Si0.5Ge0.5(100)-(2×1) surface, each dimer atom capped by one F, etch step F2(g) → F (on a further Ge) + F (on its neighbour Ge and a further Ge), with the surface's Ge-Ge parted (the first reaction of F2 near the Si-Ge back bond of (*Ge)2SiF2; once the site has reacted with 1 F2), at a site where one Ge atom starts bonded to Si at 2.37, Ge at 2.43, Ge at 2.44, Ge at 2.44 Å, 1.22 nm² cell | RPBE//r2SCAN+rVV10 (remark: r2SCAN+rVV10 missed its lab check on barriers; another bond may react more easily; one random arrangement of the alloy) | activation barrier (from the adsorbed state) 0.10 eV | transition-state energy (relative to the separated reactants) 0.28 eV | reverse barrier 4.07 eV | overall barrier (largest rise from any state to a later one) 0.28 eV
bare Co(0001), reaction aniline → NHPh* + H* (by N-H scission), 0.84 nm² cell | r2SCAN+rVV10 (remark: this method missed its lab check on barriers) | activation barrier (from the adsorbed state) 0.90 eV | transition-state energy (relative to the separated reactants) -1.19 eV
LaF3(0001) surface, ligand transfer F* + SiCl2(CH3)2 → Cl* + SiFCl(CH3)2, which hands Cl to a top La atom (originally bonded to 9 F), 1.33 nm² cell | r2SCAN+rVV10 (remark: this method missed its lab check on barriers; other bonds change too) | activation barrier (from the adsorbed state) 0.63 eV | transition-state energy (relative to the separated reactants) -0.06 eV | reverse barrier (from the adsorbed products) 1.32 eV | overall barrier (largest rise from any state to a later one, desorption included) 0.80 eV
bare anatase TiO2(101), etch step (*F)(*O)TiF3 → the surface without it + TiF4(g) (TiF4 leaving; once the site has reacted with 4 HF), 1.16 nm² cell | r2SCAN+rVV10 (remark: not checked against measurements; the products lie above the transition state; the saddle covers only part of the step) | activation barrier (from an intermediate) 0.35 eV | overall barrier (largest rise from any state to a later one, desorption included) 1.84 eV
OH-terminated amorphous HfO2 (6.7 OH nm⁻²), reaction [C4H10O3P]H* + Hf(OtBu)4 → [C4H10O3P]Hf(OtBu)3* + tBuOH (Hf(OtBu)4 = tetrakis(tert-butoxo)hafnium) at a full inhibitor layer of butylphosphonic acid (bound by BuPO3H2 + OH* → PC4H10O3* + H2O; 3.3 per nm²), 1.19 nm² cell | ωB97M-V//r2SCAN+rVV10 (remark: not checked against measurements; crowded by its periodic images; one patch of a glass that a learned potential made) | activation barrier (from the adsorbed state) 1.15 eV
Si(100)-(2×1), with one Br on each dimer atom, etch step (*Si)2(*SiBr)SiBr + HBr(g) → (*Si)2SiBr2 + *SiHBr (HBr breaking the Si-Si dimer bond), 1.18 nm² cell | r2SCAN+rVV10 (remark: this method missed its lab check on barriers) | activation barrier (from the adsorbed state) 1.98 eV | transition-state energy (relative to the separated reactants) 1.78 eV | reverse barrier 1.29 eV | overall barrier (largest rise from any state to a later one) 1.98 eV
amorphous MoO3 with 4.1 OH per nm² (a model of molybdenum's native oxide), reaction O-H* + MoO2Br2 → O-MoO2Br* + HBr, 1.46 nm² cell | HSE06-D3(BJ)//r2SCAN+rVV10 (remark: r2SCAN+rVV10 missed its lab check on barriers; from a constrained structure, not a true saddle; one patch of a glass that a learned potential made) | activation barrier (from the adsorbed state) 1.02 eV | transition-state energy (relative to the separated reactants) 0.18 eV
Cl-terminated Ge(001)-(2×1), reaction SiH4(g) + Cl* → SiH3* + HCl(g) (exchange with a surface group; the two bonds swap partners) at a surface Ge atom, 2.56 nm² cell | ωB97M-V//r2SCAN+rVV10 (remark: not checked against measurements) | activation barrier (from the adsorbed state) 1.66 eV | transition-state energy (relative to the separated reactants) 1.48 eV | reverse barrier (from the adsorbed products) 1.55 eV | overall barrier (largest rise from any state to a later one, desorption included) 1.66 eV
GaN(0001) with every outermost Ga singly capped (OH:H2O = 3:1), etch step *Ga + *OH + HCl(g) → *Ga-Cl + H2O(g) (HCl turning OH into H2O), 1.05 nm² cell | r2SCAN+rVV10 (remark: not checked against measurements; a higher saddle may lie on the way; other bonds change too; the polar slab has an unscreened field; the saddle covers only a later part of the step; the saddle may be that of another motion; the surface is metastable, as it has a lower form) | activation barrier (from the start of the path) 0.07 eV | transition-state energy (relative to the separated reactants) -0.57 eV
amorphous Si3N4 with 4.3 F and 4.3 NH per nm², etch step (*N)2SiF2 + HF(g) + NH3(g) → (*N)SiF3 + *NH + NH3(g) (HF breaking the Si-N back bond, with NH3 as the proton's relay; once the site has reacted with 1 HF), at the Si that starts bonded to F at 1.58, F at 1.58, N at 1.72 and N at 1.74 Å, whose 1.72 Å bond breaks, 1.16 nm² cell | RPBE//r2SCAN+rVV10 (remark: r2SCAN+rVV10 missed its lab check on barriers; a higher saddle may lie on the way; a lower adsorbed state, with the proton already passed, may exist; its edge-sharing tetrahedra may be unusually reactive; one patch of a glass that a learned potential made; one site of one small amorphous model; the surface is metastable, as it has a lower form) | activation barrier (from the adsorbed state) 0.96 eV
otherwise H-passivated 4H-SiC(0001) surface with bilayer-high steps, reaction SiH3* + H* → SiH2* + H2(g) (elimination from an adsorbed fragment; the group's H leaves with the other site's H, and its Si atom bonds to that site) at two neighbouring atoms of a step's edge (C-SiH3 and C-H), 2.62 nm² cell | rev-vdW-DF2//r2SCAN+rVV10 (remark: not checked against measurements) | activation barrier (from the start of the path) 3.29 eV | reverse barrier (from the adsorbed products) 1.05 eV
α-cristobalite SiO2(101) with 4.9 single silanols per nm², reaction O-Zr(C5H5)(NMe2)2* + NH2 → O-Zr(C5H5)(NMe2)(NMeCH2)* + NH3 (hydrogen abstraction by a radical; following O-H* + ZrCp(NMe2)3 → O-Zr(C5H5)(NMe2)2* + HNMe2; the grafted Zr is bonded to one O of the surface), 1.63 nm² cell | rev-vdW-DF2//r2SCAN+rVV10 (remark: not checked against measurements; depends by tenths of an eV on whether the radical is hydrogen-bonded; depends on whether the radical takes a hydrogen bond) | activation barrier (from the adsorbed state) -0.06 eV | transition-state energy (relative to the separated reactants) -0.33 eV | reverse barrier (from the adsorbed products) 1.28 eV | overall barrier (largest rise from any state to a later one, desorption included) 0.65 eV